Calculations on GeHfTa in P4/nmm, tetragonal with PET-MAD-S 1.6 (machine-learned potential) yield a single-crystal elastic constant C11 of 155.1 GPa, a single-crystal elastic constant C12 of 206.6 GPa, a single-crystal elastic constant C13 of 68.11 GPa, a single-crystal elastic constant C33 of 322.1 GPa and a single-crystal elastic constant C44 of 66.84 GPa.
Calculations on ordered Mg$_{0.25}$Cd$_{0.75}$B$_2$ in P6/mmm, hexagonal with SevenNet-0 (machine-learned potential) yield a single-crystal elastic constant C11 of 341.9 GPa, a single-crystal elastic constant C12 of 155.8 GPa, a single-crystal elastic constant C13 of 84.71 GPa, a single-crystal elastic constant C33 of 184.0 GPa, a single-crystal elastic constant C44 of -0.68 GPa and a highest phonon frequency at q = 0 for the cell used in the calculation of 799.2 cm-1.
With PBEsol, we obtain for AlCNb in P4/nmm, tetragonal (remark: doubtful: the cell is unstable against strain in DFT) a single-crystal elastic constant C11 of 306.5 GPa, a single-crystal elastic constant C12 of 215.0 GPa, a single-crystal elastic constant C13 of 99.13 GPa, a single-crystal elastic constant C33 of 157.0 GPa and a single-crystal elastic constant C44 of -16.19 GPa.